Nb₃B₄ [Immm, No. 71] by r2SCAN (remark: not checked against measurements) -> ballistic conductance per unit area across the (001) plane 0.620 ×10¹⁵ S/m², ballistic conductance per unit area across the (100) plane 0.813 ×10¹⁵ S/m², ballistic conductance per unit area across the (010) plane 0.720 ×10¹⁵ S/m², ballistic conductance per unit area across the (110) plane 0.729 ×10¹⁵ S/m², ballistic conductance per unit area across the (101) plane 0.805 ×10¹⁵ S/m², ballistic conductance per unit area across the (011) plane 0.716 ×10¹⁵ S/m²
Lu2Ni2Al [Immm] by HSE06 (remark: not checked against measurements) -> ballistic conductance per unit area across the (001) plane 0.509 ×10¹⁵ S/m², ballistic conductance per unit area across the (100) plane 0.657 ×10¹⁵ S/m², ballistic conductance per unit area across the (010) plane 0.328 ×10¹⁵ S/m², ballistic conductance per unit area across the (110) plane 0.579 ×10¹⁵ S/m², ballistic conductance per unit area across the (101) plane 0.674 ×10¹⁵ S/m², ballistic conductance per unit area across the (011) plane 0.392 ×10¹⁵ S/m²
tetragonal molybdenum monoboride by r²SCAN + SOC (remark: not checked against measurements) -> ballistic conductance per unit area across the (001) plane 0.580 ×10¹⁵ S/m², ballistic conductance per unit area across the (100) plane 0.776 ×10¹⁵ S/m², ballistic conductance per unit area across the (110) plane 0.754 ×10¹⁵ S/m², ballistic conductance per unit area across the (101) plane 0.773 ×10¹⁵ S/m², ballistic conductance per unit area across the (111) plane 0.752 ×10¹⁵ S/m², orientation-averaged ballistic conductance per unit area 0.715 ×10¹⁵ S/m²
CaCuSn [Imm2, No. 44], r2SCAN structure, axes a < c < b by LAK -> ballistic conductance per unit area across the (111) plane 0.349 ×10¹⁵ S/m²